First-principles data

| Formula | Symmetry | measured | Theory | Result |
|---|---|---|---|---|
| Si | P21/m, no. 11 | Si (Fd-3m): hole mass = 0.52 m_e | r2SCAN meta-GGA | electron density of states mass 1.8 m_e; effective density of conduction states at 300 K 6.1e+19 per cm³; distance to the next conduction band 0.08 eV; hole mass 0.59 m_e; hole density of states mass 0.98 m_e; effective density of valence states at 300 K 2.4e+19 per cm³ |
| RuAg2BaF8 | P2/m, no. 10 | - | r2SCAN meta-GGA | electron density of states mass 20 m_e; effective density of conduction states at 300 K 2.2e+21 per cm³; distance to the next conduction band of its spin 0.05 eV; hole mass 46 m_e; hole density of states mass 18 m_e; effective density of valence states at 300 K 1.9e+21 per cm³ |
| NdLi3Se3 | R-3, no. 148 | - | r2SCAN meta-GGA | electron density of states mass 3.3 m_e; effective density of conduction states at 300 K 1.5e+20 per cm³; distance to the next conduction band 0.14 eV; hole mass 0.86 m_e; hole density of states mass 1.1 m_e; effective density of valence states at 300 K 2.8e+19 per cm³ |
| RbPHS3 | C2/m, no. 12 | - | r2SCAN meta-GGA | electron density of states mass 0.61 m_e; effective density of conduction states at 300 K 1.2e+19 per cm³; distance to the next conduction band 0.22 eV; hole mass 1.3 m_e; hole density of states mass 1.7 m_e; effective density of valence states at 300 K 5.8e+19 per cm³ |
| Ba5Ru2O11 | C2/c, no. 15 | - | r2SCAN meta-GGA | electron density of states mass 8.0 m_e; effective density of conduction states at 300 K 5.7e+20 per cm³; distance to the next conduction band of its spin 0.00 eV; hole mass 15 m_e; hole density of states mass 7.6 m_e; effective density of valence states at 300 K 5.3e+20 per cm³ |
| RhAgF5 | C2/c, no. 15 | - | r2SCAN meta-GGA | electron density of states mass 3.6 m_e; effective density of conduction states at 300 K 1.7e+20 per cm³; distance to the next conduction band of its spin 0.00 eV; distance to the conduction bottom of the other spin 0.81 eV; hole mass 1.3 m_e; hole density of states mass 3.4 m_e |
| BaSrCN2Br2 | Cm, no. 8 | - | r2SCAN meta-GGA | electron density of states mass 0.46 m_e; effective density of conduction states at 300 K 7.7e+18 per cm³; distance to the next conduction band 0.48 eV; hole mass 3.8 m_e; hole density of states mass 5.4 m_e; effective density of valence states at 300 K 3.2e+20 per cm³ |
| HoRbTe2 | R-3m, no. 166 | - | r2SCAN+rVV10 | electron density of states mass 1.3 m_e; effective density of conduction states at 300 K 3.8e+19 per cm³; distance to the next conduction band 1.91 eV; hole mass 0.51 m_e; hole density of states mass 1.1 m_e; effective density of valence states at 300 K 2.7e+19 per cm³ |